| Compound | Symmetry | Case | Theory | Remark | Result |
|---|---|---|---|---|---|
| clean GaAs(001) with the c(4×4)β reconstruction | - | reaction As(CH3)3(g) → As(CH3)2* + CH3* (dissociative adsorption) at the two atoms of one dimer (bare As and bare As), middle dimer of the dimer group, 1.28 nm² slab cell | HSE06-D3(BJ)//r²SCAN+rVV10 | not checked against measurements | adsorption energy of the reactant before it reacts (negative values mean binding) -0.80 eV; reaction energy for the lowest-energy site found, from separated reactants to product -0.98 eV |
| wurtzite CdS | P63mc | interstitial Pd | HSE06 | - | Pd–S nearest-neighbour bond length for charge +2 2.66 Å; Pd–S nearest-neighbour bond length for charge +1 2.33 Å; Pd–S nearest-neighbour bond length for charge 0 2.49 Å |
| step Al(CH3)3I* + ZrI3* → Al(CH3)2I* + Zr(CH3)I3* on ZrAl3(110) (D0_23 structure, Al-terminated) | - | - | harmonic transition-state theory on RPBE//rev-vdW-DF2 | an adsorbate has partly split; the saddle is only one stage's, and another may be higher; the barrier may be too low, as DFT didn't follow the whole path; DFT didn't follow the whole path | log10 k_fwd (s⁻¹ per site, unit coverages) at 200 °C 3.5; log10 k_fwd (s⁻¹ per site, unit coverages) at 300 °C 4.8; log10 k_fwd (s⁻¹ per site, unit coverages) at 400 °C 5.7 |
| reaction Pt(CH3)2(CO)2* → Pt(CH3)(CO)2* + CH3* on Si-terminated PtSi(011) (axes b < a < c) precovered with 17.7 Pt per nm² | - | surface cell area 1.58 nm² | RPBE//rev-vdW-DF2 | an adsorbed state may be short-lived; it may split as it lands | reaction barrier measured from the adsorbed reactant 0.54 eV |
| hexagonal boron nitride | - | V_N center, spin magnetic moments of 0 and 1 μB in charge states +1 and 0, respectively | DD-r²SCAN | such values missed their lab check | emission FWHM at 0 K for electron capture in charge state +1 0.39 eV; emission bandwidth at 0 K for hole capture by a center of charge 0 0.61 eV |
| aqueous etch step in which H3PO4 breaks the Si-O bond of the Ti-silicate cluster Si(OH)3-OTi(OH)3 | - | microsolvated by 3 extra waters, 1 mol/L etchant, associative route | B3LYP-D4/C-PCM | this method missed its lab check; the metal has fewer neighbors than in many solids, so may react far more easily than its film; the metal may hold too few waters; forms with a further bridge, which can be much lower, were left out | Gibbs energy change at 25 °C on going from the structure at the foot of the ωB97M-V barrier to the one at its top 59.1 kJ/mol |
| the reaction Ti(N(CH3)2)2Cl* → Ti(N(CH3)2)Cl* + N(CH3)2* on Si/Ti-terminated Ti5Si3(0001) | - | - | r²SCAN+rVV10//rev-vdW-DF2 | the same calculation in rev-vdW-DF2 missed its lab check; run without spin, with rev-vdW-DF2's change with spin added; the program warned about an electronic state | reaction barrier measured from the adsorbed reactant 0.64 eV |
| alpha-quartz silica | - | (Hf_Si–Zr_Si) defect complex, charge +1, spin 1/2, about C1 symmetry, nucleus: Hf with 4 O at 1.90 to 2.08 Å, part of the defect, 2.08 Å from the atom with the most spin | HSE06 | - | spin-up minus spin-down electron count in the atom's Voronoi cell -0.003 electrons; N_s↑ − N_s↓ in the atom's PAW sphere -0.001 electrons; l = 1 component of the spin population in the atom's PAW sphere 0.001 electrons; integrated d spin density inside the atomic PAW sphere -0.009 electrons |
| H3O⁺-mediated hydrolytic cleavage of the Si-O linkage in Si(OH)3-OSi(CH3)3, a cluster model for a silylated oxide or low-k dielectric film, in water | - | microsolvated by 3 extra waters, 1 mol/L etchant, associative route | ωB97M-V/SMD//B3LYP-D4 | this method missed its lab check; probably too high, as the hydronium must stay beside the bond | Gibbs free energy barrier at 25 °C (largest rise from the reactants or any preceding minimum) 89.3 kJ/mol; log10 of the per-bond transition state theory rate in s⁻¹ at 25 °C in 1 M etchant -2.8; base-10 logarithm of the second-order rate constant per bond in L/(mol·s) from the Eyring equation at 25 °C and infinite dilution -2.8 |
| amorphous InGaZnO4 (a-InGaZnO4) | - | Ga atom (bonded to 4 O; 3.30 Å from the defect) at an O vacancy holding one H (charge -1; as H on metal; the missing O was bonded to 2 In, 1 Ga and 1 Zn; nearest metals In at 1.8 Å, Zn at 1.9 Å, Ga at 2.3 Å, In at 2.6 Å and Zn at 3.0 Å) | LAK on r²SCAN geometries | such values missed their lab check; a learned potential made the glass; it may ionize in a larger cell; metals trap two of the electrons, and in HSE06 such forms are almost never as stable as charge +1; the sign means little, as η is near 1 | ⁷¹Ga quadrupole coupling constant (C_Q) -21.5 MHz |
| one extra Ti atom in organosilicate glass (SiCOH) with a 1:1 methyl:Si ratio | - | net charge +1, mean of the cells | r²SCAN | not checked against measurements; the glass is a bond-switching model; a saddle is unconfirmed; an electronic state is unsure; a lower path may be missing | activation barrier for moving 10 Å from the ground-state site 1.95 eV |
| reaction Ti(CH3)Cl3* → Ti(CH2)Cl3* + H* on Al-terminated γ-TiAl(110) precovered with 17.5 Al per nm² | - | surface cell area 1.37 nm² | rev-vdW-DF2 | DFT didn't follow the whole path | C–H distance in the transition state, breaking bond 1.53 Å; absolute value of the transition-state imaginary frequency, frozen slab 1166 cm^-1; net Bader charge of the adsorbate at the transition state -1.59 e |
| Be-Si co-doped wurtzite GaN with 8.33% Be and 8.33% Si on the cation sites | - | fully relaxed, single Ga40Be4Si4N48 SQS | r²SCAN+rVV10 | - | average Bader charge of Ga 1.67 e |
| amorphous oxide with a metal composition of In:Ga:Zn = 3:1:1 | - | Ga atom (with a share of the trapped electrons; neighbours O at 1.86, 1.90 and 1.91 Å; nearest metal In at 2.70 Å; 1.71 Å from the defect) at an O vacancy with one H 2.9 Å away (charge -1; as H on metal; the missing O was bonded to 2 In, 1 Ga and 1 Zn; the metals nearest to the vacant site are In at 1.4 Å, Ga at 1.7 Å, In at 2.5 Å, Zn at 2.5 Å and In at 3.6 Å) | r²SCAN ΔSCF | not checked against measurements; a learned potential made the glass; metals trap two of the electrons, and in HSE06 such forms are almost never as stable as charge +1; without the cell's charged background, about 0.2 eV higher per unit of positive charge | core-electron binding energy shift ΔCEBE of Ga 2p from the Ga mean in the defect-free film -0.54 eV |
| amorphous InGaO_x (In/Ga = 3/1) | - | O atom (of a hydroxyl; neighbours Ga at 2.08 Å (which has 6 O), In at 2.14 Å (5 O), Ga at 2.16 Å (5 O); H at 0.992 Å; 0.99 Å from the defect) at interstitial H (charge +1; as a hydroxyl; nearest metals In at 2.6 Å, Ga at 2.6 Å, Ga at 2.7 Å, In at 2.9 Å and In at 2.9 Å), broadening = 1 eV, energy calibrated to expt. ZnO peak | LAK with a full core hole on r²SCAN geometries | not checked against measurements; a learned potential made the glass | O K-edge XAS peak cross-section (1st of 2 peaks) 1.75 Mb; σ_peak (O K-edge, 2nd of 2 peaks) 0.82 Mb |
| hydroxylated α-Al2O3(1-102), with 4.1 terminal OH and 4.1 bridging OH per nm² | - | ordered monolayer of the silanetriol C12H28O3Si (O-H* + R-Si(OH)3 → O-Si(OH)2R* + H2O, R = dodecyl), 4.11 molecules per nm², 1 per cell | rev-vdW-DF2 | not checked against measurements; the silanes aren't cross-linked; protons moved, so the layer isn't quite the equation's product | per-molecule reaction energy ΔE_r (from the uncoated surface and gaseous reactant, ΔE_r < 0 favorable) -2.66 eV; grafting energy per unit area from the vapour onto the ungrafted surface (negative = favourable) -10.9 eV/nm² |
| CO* decomposition to C* and O* over carbon-covered Rh(211) (5.6 C adatoms per nm²) | - | surface cell area 1.07 nm² | r²SCAN+rVV10//rev-vdW-DF2 | not checked against measurements; the surface itself rearranges; the layer has a lower arrangement that the search missed; the slab's lower magnetic state isn't used | ΔE_rxn (species adsorbed separately) 1.12 eV |
| amorphous In-Zn oxide (In:Zn = 1:2) | - | Zn atom (bonded to 5 O; 3.94 Å from the defect) at an O vacancy holding two H (charge 0; as two H on metals; the missing O was bonded to 1 In and 3 Zn; nearest metals Zn at 1.9 Å, Zn at 2.0 Å, In at 2.1 Å, Zn at 2.7 Å and Zn at 2.9 Å) | r²SCAN | such values missed their lab check; a learned potential made the glass; the sign means little, as η is near 1 | C_Q(⁶⁷Zn) 8.0 MHz; η_Q 0.90 |
| bixbyite indium oxide | - | Se_O center, spin magnetic moments of 1 and 0 μB in charge states +5 and +4, respectively | DD-r²SCAN | it has rearranged away from the named sites; one charge is never the lowest (negative U); an unsure charge correction; such barriers missed their lab check, and real ones can be far lower | Marcus barrier for conduction-band electron capture by the +5 charge state 0.93 eV |
| Pmc21 MgZnO2 doped with 1.3×10^21 cm^-3 Sn on Mg sites (6.25% substitution) | - | ordered alloy, neutral dopants in a periodic supercell, undoped r2SCAN lattice parameters, without SOC | r²SCAN | not checked against measurements | dopant-induced VB edge shift (host-core reference) -0.014 eV; spectral weight retained by the valence band edge 90 %; proportion of the VBM wavefunction residing on Sn 0.1 % |
| otherwise bare Si(001)-2×1 | - | reaction F* + H* → HF(g) (recombinative desorption) at neighbouring atoms of two dimers in one row (Si-F and Ge-H), 2.36 nm² supercell | r²SCAN+rVV10 | this method missed its lab check on barriers; the reference surface relaxed to a lower form | activation energy 2.53 eV; transition-state energy relative to the adsorbed products 0.10 eV; overall ΔE‡ including the desorption step (greatest rise from any state to any that follows it) 2.57 eV |
| beta-Si3N4 | P63/m | Ge on Si's site next to Ge on Si's site, net spin 0 μB at charge 0 and 1 μB at charge -1 | DD-r²SCAN | one charge is never the lowest (negative U); the pair isn't bound at some charges; such values missed their lab check | optical ionization energy (vertical) for electron detrapping from charge -1 2.60 eV; E_em for hole capture at q = -1 (vertical, if radiative) 4.36 eV |
| wurtzite aluminum nitride | - | (O_N–V_N) defect complex, charge -1, Cs symmetry, atom: the defect's O, with 3 Al as neighbours | PBEsol at r²SCAN's lattice | - | Einstein wavenumber ν̃_E in the stiffest direction with the remaining atoms held fixed 587 cm^-1 |
| La,Si-codoped polar orthorhombic (Pca2_1) HfO2 with La on 12.5% and Si on 6.25% of the cation sites and compensating vacancies on 3.12% of the O sites | - | stress-free, one Hf26La4Si2O62 SQS, monodomain, 1 = long axis, 3 = polarization direction with fluorite as the nonpolar reference | r²SCAN | not checked against measurements | elastic modulus C44 47 GPa; elastic modulus C55 47 GPa; elastic modulus C66 86 GPa |
| N(CH3)2* dissociation into CH3NCH2* and H* on Al-terminated Al3Ti(110) with 11.4 preadsorbed C atoms per nm² | - | surface cell area 1.4 nm² | optB88-vdW//rev-vdW-DF2 | the same calculation in rev-vdW-DF2 missed its lab check on clean surfaces' barriers; the barrier may be too high, as the path starts above the reactants' lowest state; the surface itself rearranges; may include a further rebuilding of the surface | transition-state destabilisation relative to the clean surface, both energies referenced to the gas (positive = less stable) -1.28 eV |
| non-crystalline SrTiO3 | - | reaction Ti-O + H2 → Ti-H + H-O of one molecule with one Ti-O bond, one typical scissile bond of 1.99 Å, first coordination shell of the attacked Ti: 5 O, of the leaving O: 2 Ti, 2 Sr at 86°, 97° and 101° from the bond | transition-state theory on r²SCAN+rVV10 | not checked against measurements; a learned potential made the glass; other bonds change too; may be several orders of magnitude too high; the search is unsure in glasses with a metal; reducing the cations instead may be far more favourable; rough, as the saddle's unstable mode wasn't resolved; no tunnelling or back reaction | log₁₀ of the pseudo-first-order rate constant per bond in s⁻¹, in equilibrium with gas at 1 bar and 25 °C -25.0 |
| HfSiO4 | I41/amd | Al on Si's site next to N on O's site, charge +1, spin 1/2, about C1 symmetry, nucleus: Hf with 8 O at 2.04 to 2.42 Å, 3.32 Å from the atom with the most spin | PBEsol on HSE06 geometries | this charge is never the stable one; the isotropic part lacks core polarization | Hf-177 isotropic HFCC 8.31 MHz; ¹⁷⁷Hf dipolar HFC A_dip (A∥ = A_iso + 2A_dip) 1.37 MHz |
| dissociation of Mo(NH)(PF3)4* into Mo(PF3)4* and NH* on Mo/N-terminated β-Mo2N(001) | - | - | harmonic transition-state theory on RPBE//rev-vdW-DF2 | further bonds break past the saddle | base-10 logarithm of the per-site reverse rate constant in s⁻¹ at 300 °C and unit coverages 2.8 |
| monoclinic hafnium oxide | P21/c | Hg_Hf center, charge -1, spin 1/2, about C1 symmetry, nucleus: Hg with 6 O at 2.12 to 2.40 Å, part of the defect, 2.21 Å from the atom with the most spin | DD-PBE0 on HSE06 geometries | the isotropic part lacks core polarization | isotropic ¹⁹⁹Hg hyperfine coupling a -1645 MHz; anisotropic ¹⁹⁹Hg hyperfine constant b (A∥ = a + 2b) -118 MHz |
| titanium disilicide | Fddd | unsupported (111) film with a thickness of 3.1 nm, made, a < b < c setting, 50 atomic planes, Si-terminated top and bottom, as-cut spacing of 0.28 Å to the next Si plane | RPBE on rescaled r²SCAN geometries | not checked against measurements; partly reconstructed from the ideal cut | per-atom excess energy E_exc vs. bulk (0 K, extra atoms vs. diamond Si) 0.098 eV atom⁻¹; nominal-area surface energy γ (0 K, excess atoms at the chemical potential of bulk Si in the diamond structure) 1.70 J m⁻² |
| periclase (magnesium oxide) | - | (Li_Mg–N_O) defect complex, charge +3, spin 1/2, about Cs symmetry, nucleus: Mg with 6 O at 2.03 to 2.42 Å, 3.23 Å from the atom with the most spin, mean of 2 alike | HSE06 | the isotropic part lacks core polarization | ²⁵Mg HFC principal component A_ii (smallest in magnitude) -0.09 MHz; ²⁵Mg HFC principal component A_ii (middle in magnitude) -0.10 MHz; largest-magnitude principal value of the ²⁵Mg hyperfine tensor -0.59 MHz |
| monolayer CuGaP2S6 in the CuInP2S6 structure | - | P up, relaxed from a polar starting geometry | LDA | not checked against measurements; another form is lower than the polar one | VB edge position relative to E_vac on the upper side -5.931 eV; CBM energy referenced to the top-surface vacuum level -4.305 eV |